DFT results

r2SCAN shifted to the HSE06 gap gives orthorhombic Zn2RbAsH2 in Cmcm a refractive index at 589 nm (along a) of 2.28, a refractive index at 589 nm (along b) of 2.41 and a refractive index at 589 nm (along c) of 2.48. DFT-r2SCAN gives quartz-type GaAsO4 a shear modulus of 22.9 GPa, a Young's modulus of 57.2 GPa, a Poisson ratio of 0.25, a density of 4.20 g/cm³, a hydrostatic bulk modulus of 36.4 GPa and a universal anisotropy index of 0.53. Measurements on GaAsO4 (P3121) find a density of 4.2 g/cm³ (hexagonal). DFT-r2SCAN predicts that MgNi4P2 in R-3m has a resistivity times mean free path along worst axis of 13.1 ×10⁻¹⁶ Ω m². DFT-r2SCAN gives rhombohedral Cr8Mn3CuS16 in R3m an elastic constant (C11) of 140 GPa, an elastic constant (C12) of 70.4 GPa, an elastic constant (C13) of 65.9 GPa, an elastic constant (C33) of 143 GPa, an elastic constant (C44) of 30.9 GPa and an elastic constant (C14) of -4.0 GPa.